When the (10-11) surface of Zr6Fe7 in R-3m (4.2 Å film) is calculated with PBEsol+SOC, the surface energy is 2.38 J/m2.